Calculations on the rhombohedral ordered Mg0.5Zn0.5Te(11-20) surface [R3m] (film thickness 6.6 Å) with PBEsol+D3 yield an electron affinity of 3.3 eV. Calculations on a neutral N interstitial in InGaN2 [P3m1] (36-atom cell) with GGA-PBE yield a largest shift of a host atom of 0.557 Å. With GGA-PBE, we obtain for orthorhombic NiCu3 [Pmmm] (remark: doubtful: it includes the strain energy of another functional's geometry) a formation energy of 0.0 eV per atom. With HSE06@PBE, we obtain for the (10-10) surface of GaAl5N6 [P31m] (4.7 Å film) a computed smallest direct gap of 3.109 eV. With GGA-PBEsol, we obtain for hexagonal Hf4Tl3 [P6/mmm] a density of states within about 0.4 eV of the Fermi level of 0.379 states/eV per atom. With GGA-PBEsol, we obtain for a B-on-Se substitution (BSe) in cubic nickel diselenide [Pa-3] (1 in every 16 substituted) a substitution energy of 2.2 eV. With GGA-PBEsol, we obtain for the bct indium(001) surface (film thickness 9.1 Å) (remark: doubtful: the k-mesh, or the interpolation on it, may be too coarse) a density of states within about 0.2 eV of the Fermi level of 0.516 states/eV per atom. With MACE-MPA-0 (machine-learned potential), we obtain for monoclinic TaWSi4 [C2/m] a formation energy of -0.4 eV per atom.